Simulation summary

1. reactant complex of the gas-phase reaction Ru(EtCp)2 + Si(OH)(NH2)3 → Ru(OSi(NH2)3)(EtCp) + EtCpH, singlet; second reactant: a molecular model of a silanol on nitride; surface modeled: silicon nitride; EtCpH: 1-ethylcyclopentadiene: PBE0-D3(BJ)//ωB97X-D3(BJ) (remark: not checked against measurements) enthalpy minus the summed enthalpies of the isolated reactants, all at 298 K -35.2 kJ/mol